AgHg₂InS₄ (Cm, No. 8) by r²SCAN+rVV10 -> G 13 GPa, elastic modulus 36 GPa
Ti₆CCl₁₄ (Cmce, No. 64) by r²SCAN+U -> G 14 GPa, elastic modulus 33 GPa